formula; symmetry; functional; computed bandgap energy [eV]
PbAc2Th2O6; I4/mmm; PBEsol; 0.00
CdC2O4; P21/c; r2SCAN+rVV10; 3.79